transition-state theory on optB88-vdW//r2SCAN+rVV10 gives the reaction N-H* + Ru(PhEt)(Et-chd) → N-Ru(PhEt)(Et-chd·H)* (Ru(PhEt)(Et-chd) = (1-ethyl-1,4-cyclohexadiene)(ethylbenzene)ruthenium) on amorphous Si3N4 with 4.3 NH2 and 4.3 NH per nm² (1.16 nm² cell, gas at 10 Pa) (remark: r2SCAN+rVV10 missed its lab check on sticking probabilities; a lower path may exist; crowded by its periodic images; its edge-sharing tetrahedra may be unusually reactive; one patch of a glass that a learned potential made; the path runs on past a lower product; the product can fall back, so it assumes a further step that takes 1 s; the slab has a lower form; with estimated vibrations) a log10 of the net turnover frequency in s⁻¹ at 150 °C, neglecting competing reactions of -19.5, a log10 of the net turnover frequency in s⁻¹ at 250 °C, neglecting competing reactions of -18.7, a log10 of the net turnover frequency in s⁻¹ at 350 °C, neglecting competing reactions of -18.3 and a log10 of the net turnover frequency in s⁻¹ at 450 °C, neglecting competing reactions of -17.9.

TASK on r2SCAN geometries gives heavily phosphorus-doped Si3Ge (P-4m2, doping concentration 1.9 × 10²⁰ cm⁻³, 1.56% of the Ge sublattice) (ordered alloy, periodic array of neutral dopants, at the undoped r2SCAN lattice, no spin-orbit coupling) (remark: the same calculation in HSE06 missed its lab check; the sampled k-points may miss some valleys) an optical mass of the pristine host at the same free-electron density with compensating jellium of 0.445 m0 and a bare plasma energy of the jellium-doped host at the same electron density of 0.764 eV.

HSE06 on r2SCAN geometries gives an O atom (bonded to 3 In and 2 Zn; to 2 In and 2 Zn without the defect; 2.60 Å from the defect) at an O vacancy holding two H (charge 0; as two H on metals; the missing O was bonded to 4 In; nearest metals In at 2.1 Å, In at 2.2 Å, In at 2.2 Å, In at 2.3 Å and Zn at 3.5 Å) in amorphous InZnO_x (In/Zn = 1/1) (remark: such values missed their lab check; a learned potential made the glass) a ¹⁷O quadrupolar coupling constant C_Q of -3.04 MHz.

r2SCAN + transition-state theory with a kT/h prefactor predicts that regular O site near the interface between amorphous InGaZnO4 and amorphous SiO2 on top of it, model 2 (3.4 Å into the amorphous InGaZnO4 from interface 2, total charge +1, reaction: O-H → H on another O, sought towards the channel's middle) (remark: one path at one site in one model; the products have a lower arrangement; not checked against measurements) has a log10(k_reverse [s⁻¹]) at 125 °C, incl. ZPE of 1.3 and a log10(k_reverse [s⁻¹]) at 400 °C, incl. ZPE of 6.3.

r2SCAN predicts that P-4m2 Si3Ge doped with 1.5×10²¹ cm⁻³ Sn (4.17% of the Si sites) (ordered alloy, periodic array of neutral dopants, site beside 2 Si and 2 Ge, at the undoped r2SCAN lattice, site symmetry mm2) (remark: not checked against measurements; another form is close in energy, and other methods may prefer it) has an average distance from Sn to its nearest neighbors of 2.547 Å, a smallest first-neighbour distance around tin of 2.532 Å, a maximum nearest-neighbour distance of Sn of 2.562 Å, a deviation of the tin position from the ideal site of 0.00 Å, an average distance from the original host atom to its nearest neighbors before substitution of 2.379 Å and an average linear lattice strain if the cell were allowed to relax of 0.614 %.

HSE06-D3(BJ)//r2SCAN+rVV10 predicts that the reaction Si2H6(g) → Si2H5* + H* (dissociative adsorption) at two neighbouring rebonded atoms at a step's foot (bare Si and bare Si) on otherwise H-covered Si(001)-2×1 with rebonded SB steps (4.73 nm² cell) (remark: not checked against measurements) has an adsorption energy before reaction (negative if bound) of -0.61 eV and a reaction energy from separated reactants to product of -2.80 eV.

r2SCAN+rVV10//rev-vdW-DF2 gives the reaction WOCl4* + AlH2* → WOCl3* + AlH2Cl* on W(110) (remark: this method puts whole depositions too far uphill) a ΔE_rxn (species adsorbed separately) of -1.32 eV.

r2SCAN-D4//ωB97X-D3(BJ) predicts that the gas-phase dissociative electron attachment e⁻ + HfCl3(OPh) → HfCl2(OPh) + Cl⁻ (remark: not checked against measurements) has a 0 K thermochemical threshold energy of 1.71 eV.